Relaxed structures from a DFT study of an O vacancy near the interface of amorphous Al2O3 on β-Ga2O3(-201)

They can include metastable forms and reference structures, such as a clean host or a free molecule. Learned potentials proposed many of the starting structures, and made any amorphous part.

A reaction's end (Al48Ga60H2O161), relaxed in HSE06:
271
Lattice="10.5862 0 0 0.3246 10.5813 0 0 0 25.3893" pbc="T T T"
Al 0.476 9.953 0.035
Ga 3.69 6.68 0.242
Ga 5.944 8.73 0.162
Ga 9.873 2.285 0.347
Ga 7.878 0.159 0.447
Ga 1.7 4.256 0.444
O 3.391 4.867 0.812
O 5.442 7.005 0.877
O 7.621 9.098 1.016
O 0.999 2.678 1.056
O 6.205 3.998 1.126
O 0.4 5.521 1.067
O 9.616 0.489 1.178
O 3.924 1.928 1.154
O 8.392 6.149 1.176
O 4.785 9.851 1.222
O 6.668 1.425 1.256
O 2.599 7.689 1.303
O 10.49 8.507 1.324
O 1.853 10.429 1.321
O 8.848 3.396 1.451
Ga 4.357 3.761 2.079
Ga 6.464 5.914 2.065
Ga 2.068 1.596 2.214
Ga 8.692 8.046 2.189
Ga 3.226 9.261 2.185
Ga 5.067 0.758 2.336
Ga 1.037 7.194 2.264
Ga 7.27 2.908 2.455
Ga 9.385 4.957 2.489
Ga 10.851 10.115 2.635
O 2.762 3.214 3.12
O 4.942 5.307 3.129
O 7.132 7.391 3.172
O 3.309 0.42 3.281
O 5.499 2.524 3.304
O 9.901 6.724 3.268
O 7.654 4.657 3.353
O 2.08 6.024 3.435
O 1.486 8.838 3.422
O 9.253 9.474 3.445
O 0.618 1.093 3.476
O 4.271 8.18 3.477
O 6.449 10.275 3.517
O 8.316 1.78 3.6
O 10.528 3.937 3.58
Ga 3.787 6.484 3.976
Ga 5.978 8.559 4.017
Ga 10 2.274 4.145
Ga 1.669 4.348 4.066
Ga 7.784 0.119 4.157
Ga 3.202 0.528 5.141
Ga 9.763 6.881 5.143
Ga 5.382 2.644 5.166
Ga 7.56 4.768 5.21
Ga 1.392 8.954 5.264
O 4.897 0.965 5.715
O 7.073 3.082 5.741
O 9.267 5.205 5.722
O 0.86 7.277 5.742
O 3.076 9.444 5.754
O 4.237 3.833 5.944
O 1.507 4.48 5.933
O 3.672 6.594 5.88
O 5.871 8.712 5.907
O 7.693 0.26 6
O 2.071 1.711 5.971
O 9.875 2.388 5.996
O 6.417 5.959 5.961
O 8.622 8.052 5.965
O 10.803 10.162 5.997
Ga 4.858 5.377 6.95
Ga 4.106 8.356 6.945
Ga 0.509 1.136 6.987
Ga 8.106 2.029 7.011
Ga 2.688 3.249 6.973
Ga 10.293 4.141 6.984
Ga 1.909 6.23 6.96
Ga 7.058 7.493 6.963
Ga 9.237 9.592 6.993
Ga 6.257 10.487 6.974
O 9.317 0.782 8.008
O 6.546 1.45 8.001
O 0.919 2.903 7.996
O 8.728 3.578 8.003
O 3.109 5.021 7.993
O 0.348 5.663 7.994
O 5.28 7.128 7.982
O 2.527 7.787 7.95
O 7.462 9.234 7.996
O 4.718 9.898 7.979
O 1.545 0.067 8.225
O 3.725 2.192 8.216
O 5.896 4.32 8.219
O 8.089 6.425 8.222
O 10.275 8.524 8.228
Ga 3.242 0.508 8.764
Ga 5.406 2.646 8.791
Ga 7.58 4.763 8.805
Ga 9.783 6.849 8.793
Ga 1.386 8.963 8.775
Ga 5.178 7.247 9.848
Ga 9.201 0.905 9.864
Ga 0.795 3.037 9.856
Ga 2.988 5.144 9.863
Ga 7.354 9.358 9.858
O 0.311 1.353 10.409
O 2.494 3.463 10.407
O 4.678 5.581 10.435
O 6.867 7.681 10.425
O 9.043 9.804 10.417
O 3.128 0.63 10.627
O 8.046 2.102 10.642
O 10.223 4.229 10.638
O 4.015 8.429 10.629
O 1.264 9.083 10.636
O 6.195 10.562 10.622
O 5.301 2.764 10.657
O 7.479 4.886 10.674
O 1.837 6.329 10.674
O 9.676 6.983 10.661
Ga 1.356 0.275 11.629
Ga 6.485 1.522 11.648
Ga 4.645 9.978 11.626
Ga 3.535 2.405 11.665
Ga 8.67 3.65 11.658
Ga 5.702 4.524 11.711
Ga 0.262 5.758 11.685
Ga 7.894 6.627 11.712
Ga 2.46 7.867 11.664
Ga 10.088 8.731 11.666
O 1.984 1.807 12.635
O 10.704 10.287 12.623
O 4.731 1.169 12.718
O 6.93 3.295 12.739
O 4.125 3.957 12.66
O 6.323 6.066 12.7
O 8.525 8.175 12.659
O 2.875 9.607 12.67
O 7.519 0.445 12.846
O 9.712 2.578 12.84
O 9.12 5.415 12.774
O 0.683 7.535 12.787
O 5.681 8.911 12.842
O 1.296 4.676 12.861
O 3.463 6.843 12.958
Ga 9.218 0.898 13.351
Ga 0.821 2.996 13.392
Ga 7.366 9.35 13.416
Ga 2.965 5.147 13.456
Ga 5.162 7.269 13.464
Al 2.79 9.727 14.437
Al 4.666 1.203 14.522
Al 6.887 3.373 14.536
Al 9.141 5.49 14.597
Al 0.556 7.641 14.599
O 4.444 10.147 14.944
O 6.293 1.754 15.002
O 8.544 3.871 15.075
O 0.188 5.975 15.119
O 1.293 0.235 15.151
O 9.085 0.975 15.189
O 0.735 2.898 15.22
O 5.667 4.521 15.213
O 2.157 8.234 15.16
O 2.877 5.035 15.264
O 8.016 6.67 15.32
O 5.344 7.367 15.31
O 7.266 9.486 15.258
O 3.524 2.299 15.366
O 9.983 8.754 15.404
Al 6.437 6.062 15.916
Al 1.851 1.702 16.012
Al 7.307 0.671 16.115
Al 4.059 3.89 16.102
Al 9.643 2.726 16.21
Al 5.565 9.047 16.164
Al 10.499 10.352 16.173
Al 1.363 5.159 16.448
Al 8.455 8.293 16.428
Al 2.333 8.309 16.962
O 5.635 0.119 17.058
O 0.106 1.365 17.125
O 7.97 2.257 17.059
O 10.486 4.17 17.182
O 8.713 10.203 17.241
O 6.746 8.079 17.343
O 3.945 9.036 17.258
O 2.657 4.182 17.432
O 6.921 5.248 17.394
O 1.502 6.785 17.352
O 2.598 1.021 17.549
O 1.032 9.45 17.46
O 5.092 3.513 17.67
O 9.305 7.194 17.705
Al 4.084 0.124 17.908
Al 6.972 3.398 18.081
Al 1.071 0.419 18.289
Al 8.201 5.945 18.357
Al 3.811 4.112 18.725
Al 0.318 7.423 18.691
Al 7.783 0.522 18.819
Al 10.208 4.107 18.911
O 8.457 4.254 18.971
Al 6.617 8.264 19.115
O 6.614 1.899 19.157
O 10.681 5.749 19.558
O 2.096 7.897 19.646
O 4.357 0.423 19.662
O 4.166 5.553 19.671
O 7.48 6.805 19.718
O 4.912 8.318 19.726
O 7.533 9.624 19.714
O 9.124 0.679 19.9
O 0.447 2.873 19.851
O 10.293 8.579 19.931
O 1.15 0.168 19.96
O 3.473 2.929 19.993
Al 3.593 7.161 20.141
Al 5.194 2.043 20.255
Al 1.921 3.074 20.809
Al 4.399 9.695 20.797
Al 10.511 1.272 20.903
O 5.811 3.696 20.947
Al 1.22 9.099 20.859
Al 9.049 9.601 20.873
Al 5.023 5.276 21.323
Al 0.305 5.831 21.305
Al 7.979 6.501 21.391
O 1.645 4.668 21.653
O 9.222 5.237 21.841
O 4.068 6.816 21.829
O 2.91 9.424 21.782
O 1.539 1.839 21.946
O 8.632 8.03 21.938
O 10.586 10.24 21.923
O 5.376 1.451 21.977
O 0.889 7.326 22.012
O 6.395 6.237 22.052
O 5.525 9.295 22.087
O 9.474 2.208 22.239
O 8.131 10.535 22.339
Al 5.606 3.102 22.709
O 4.247 4.319 22.712
Al 6.145 0.036 22.75
Al 8.872 3.73 22.898
Al 5.464 7.624 22.851
Al 2.629 4.779 23.147
Al 9.254 0.646 23.221
O 7.148 3.654 23.466
Al 3.121 9.45 23.578
Al 1.704 1.748 23.666
Al 0.982 7.388 23.744
Al 8.616 8.306 23.686
O 6.896 8.004 24.008
O 3.059 0.605 24.068
O 2.042 3.433 24.139
H 5.268 5.445 24.101
O 2.195 6.141 24.209
O 4.257 8.171 24.21
O 9.863 7.054 24.251
O 1.538 8.973 24.267
O 0.227 1.04 24.356
O 9.703 4.157 24.415
O 9.421 9.735 24.411
O 6.107 10.567 24.489
H 5.666 5.855 24.585
O 8.258 1.675 24.684
Al 4.544 1.264 24.941
Al 6.737 2.815 25.101
Al 9.58 5.669 25.308

A reaction's end (Al48Ga60H2O161), relaxed in HSE06:
271
Lattice="10.5862 0 0 0.3246 10.5813 0 0 0 25.3893" pbc="T T T"
Al 0.468 9.932 0.012
Ga 5.965 8.649 0.143
Ga 1.637 4.307 0.331
Ga 3.851 6.478 0.276
Ga 7.855 0.155 0.426
Ga 9.891 2.259 0.367
O 0.999 2.704 1.049
O 3.274 4.798 0.994
O 5.516 7.013 0.96
O 7.61 9.097 1.03
O 6.19 3.996 1.143
O 0.332 5.519 1.123
O 4.779 9.936 1.107
O 9.615 0.468 1.171
O 6.663 1.451 1.248
O 3.92 1.884 1.194
O 8.373 6.149 1.194
O 2.681 7.607 1.247
O 10.515 8.492 1.307
O 1.876 10.413 1.294
O 8.817 3.388 1.422
Ga 4.326 3.751 2.139
Ga 6.512 5.896 2.102
Ga 2.065 1.608 2.211
Ga 1.078 7.149 2.205
Ga 8.703 8.029 2.194
Ga 3.211 9.214 2.154
Ga 5.076 0.807 2.446
Ga 7.279 2.909 2.481
Ga 9.421 4.953 2.478
Ga 10.866 10.088 2.612
O 2.783 3.139 3.221
O 4.963 5.298 3.16
O 7.172 7.381 3.227
O 3.329 0.378 3.277
O 5.512 2.526 3.338
O 9.913 6.725 3.267
O 7.676 4.646 3.359
O 4.299 8.184 3.436
O 1.521 8.817 3.388
O 9.277 9.459 3.442
O 0.628 1.069 3.458
O 2.086 6.017 3.451
O 6.472 10.258 3.503
O 8.331 1.766 3.597
O 10.538 3.914 3.577
Ga 3.796 6.489 3.967
Ga 5.997 8.543 4.028
Ga 10.018 2.253 4.148
Ga 1.678 4.336 4.068
Ga 7.81 0.101 4.157
Ga 3.202 0.524 5.138
Ga 9.77 6.884 5.132
Ga 5.39 2.648 5.208
Ga 7.575 4.772 5.217
Ga 1.403 8.947 5.238
O 4.906 0.955 5.703
O 7.091 3.081 5.741
O 9.281 5.206 5.721
O 0.865 7.28 5.74
O 3.082 9.436 5.742
O 1.512 4.48 5.937
O 3.684 6.604 5.874
O 5.877 8.712 5.907
O 7.702 0.253 5.995
O 2.078 1.706 5.974
O 9.887 2.379 5.995
O 4.243 3.838 5.96
O 6.428 5.958 5.967
O 8.63 8.051 5.968
O 10.815 10.156 5.983
Ga 4.11 8.355 6.944
Ga 0.518 1.129 6.987
Ga 8.12 2.026 7.012
Ga 2.69 3.25 6.979
Ga 10.305 4.142 6.984
Ga 4.864 5.386 6.957
Ga 1.913 6.233 6.956
Ga 7.069 7.492 6.968
Ga 9.25 9.586 6.99
Ga 6.265 10.482 6.974
O 2.536 7.786 7.95
O 9.326 0.777 8.005
O 6.551 1.453 7.99
O 0.927 2.901 7.996
O 8.739 3.577 8.001
O 3.115 5.027 7.993
O 0.357 5.664 7.996
O 5.288 7.13 7.983
O 7.469 9.234 7.996
O 4.722 9.899 7.973
O 1.553 0.063 8.223
O 3.735 2.191 8.213
O 5.907 4.319 8.219
O 8.099 6.423 8.224
O 10.284 8.524 8.228
Ga 3.249 0.508 8.765
Ga 5.414 2.647 8.793
Ga 7.59 4.761 8.806
Ga 9.792 6.849 8.795
Ga 1.395 8.961 8.776
Ga 5.185 7.25 9.85
Ga 9.209 0.906 9.864
Ga 0.802 3.041 9.857
Ga 2.993 5.149 9.863
Ga 7.361 9.36 9.859
O 0.319 1.355 10.405
O 2.502 3.466 10.403
O 4.685 5.583 10.433
O 6.874 7.682 10.423
O 9.051 9.806 10.415
O 3.135 0.633 10.626
O 8.052 2.105 10.638
O 10.23 4.232 10.637
O 4.021 8.433 10.627
O 1.271 9.086 10.635
O 6.201 10.566 10.619
O 5.308 2.766 10.656
O 7.487 4.888 10.673
O 1.843 6.334 10.673
O 9.683 6.986 10.661
Ga 1.363 0.278 11.629
Ga 6.492 1.524 11.648
Ga 4.652 9.981 11.627
Ga 3.542 2.409 11.664
Ga 8.677 3.653 11.658
Ga 5.709 4.528 11.711
Ga 0.268 5.762 11.687
Ga 7.901 6.63 11.713
Ga 2.467 7.871 11.666
Ga 10.095 8.734 11.667
O 1.99 1.812 12.63
O 10.71 10.291 12.621
O 4.739 1.173 12.716
O 6.937 3.298 12.739
O 4.132 3.961 12.658
O 6.329 6.07 12.699
O 8.531 8.179 12.659
O 2.883 9.611 12.669
O 7.526 0.447 12.843
O 9.72 2.58 12.837
O 9.127 5.418 12.774
O 0.69 7.539 12.787
O 5.689 8.913 12.839
O 1.304 4.679 12.857
O 3.471 6.845 12.956
Ga 9.224 0.902 13.349
Ga 0.828 3.001 13.391
Ga 7.373 9.353 13.417
Ga 2.972 5.15 13.456
Ga 5.17 7.272 13.467
Al 2.797 9.732 14.437
Al 4.673 1.209 14.521
Al 6.894 3.38 14.537
Al 9.146 5.495 14.598
Al 0.563 7.645 14.601
O 4.453 10.152 14.941
O 6.301 1.76 14.999
O 1.301 0.244 15.143
O 8.551 3.876 15.076
O 0.194 5.977 15.116
O 9.089 0.98 15.185
O 0.742 2.907 15.217
O 5.675 4.529 15.215
O 2.164 8.239 15.159
O 2.884 5.04 15.263
O 8.022 6.675 15.32
O 5.35 7.373 15.312
O 7.27 9.491 15.258
O 3.533 2.306 15.363
O 9.988 8.756 15.402
Al 6.444 6.07 15.923
Al 1.859 1.71 16.007
Al 7.314 0.676 16.111
Al 4.066 3.897 16.103
Al 9.65 2.733 16.212
Al 5.569 9.054 16.165
Al 10.502 10.357 16.172
Al 1.369 5.163 16.447
Al 8.461 8.296 16.432
Al 2.335 8.317 16.963
O 5.642 0.127 17.057
O 0.112 1.375 17.12
O 7.977 2.26 17.064
O 10.497 4.174 17.184
O 8.723 10.208 17.234
O 1.501 6.79 17.346
O 6.75 8.083 17.343
O 3.947 9.05 17.255
O 2.665 4.191 17.431
O 6.93 5.253 17.4
O 1.038 9.464 17.448
O 2.605 1.034 17.547
O 5.1 3.523 17.671
O 9.304 7.194 17.712
Al 4.092 0.139 17.909
Al 6.981 3.409 18.088
Al 1.077 0.428 18.281
Al 8.205 5.948 18.372
Al 3.82 4.13 18.724
Al 0.32 7.42 18.696
Al 7.794 0.537 18.809
Al 10.224 4.11 18.915
O 8.472 4.256 18.972
Al 6.619 8.272 19.116
O 6.623 1.909 19.159
O 10.691 5.749 19.566
O 2.08 7.906 19.623
O 4.369 0.447 19.665
O 4.158 5.581 19.662
O 7.465 6.804 19.73
O 4.904 8.331 19.708
O 7.54 9.636 19.697
O 1.151 0.17 19.949
O 9.129 0.697 19.896
O 0.471 2.88 19.857
O 10.285 8.594 19.915
O 3.502 2.945 19.996
Al 3.578 7.185 20.127
Al 5.206 2.073 20.248
Al 1.949 3.078 20.825
Al 1.209 9.101 20.845
Al 4.404 9.707 20.781
Al 10.528 1.28 20.895
O 5.872 3.769 20.889
Al 9.047 9.615 20.86
Al 5.014 5.324 21.312
Al 0.328 5.814 21.316
Al 7.964 6.509 21.409
O 1.681 4.665 21.652
O 2.905 9.425 21.748
O 4.045 6.856 21.821
O 1.558 1.82 21.94
O 9.223 5.245 21.852
O 8.619 8.05 21.919
O 10.589 10.248 21.916
O 5.416 1.544 21.999
O 0.873 7.34 21.995
O 5.571 9.342 22.031
O 6.376 6.261 22.091
O 9.49 2.222 22.244
O 8.139 10.558 22.331
Al 5.685 3.208 22.627
O 4.263 4.294 22.641
Al 6.149 0.09 22.731
Al 8.901 3.743 22.912
Al 5.434 7.678 22.857
Al 9.267 0.655 23.211
Al 2.669 4.788 23.178
O 7.171 3.659 23.503
Al 3.062 9.414 23.538
Al 1.73 1.732 23.662
Al 0.88 7.342 23.734
Al 8.59 8.34 23.659
O 6.892 8.024 23.994
O 3.025 0.536 24.095
O 2.154 3.369 24.133
O 1.766 5.907 24.223
O 4.348 8.396 24.177
O 1.498 8.916 24.246
H 4.277 5.928 24.259
O 9.763 7.076 24.25
O 0.239 1.028 24.35
H 5.3 2.504 24.438
O 9.714 4.166 24.433
O 9.405 9.751 24.404
O 5.862 0.093 24.476
O 8.271 1.686 24.692
Al 4.382 0.753 25.243
Al 6.835 2.848 25.179
Al 9.552 5.687 25.308
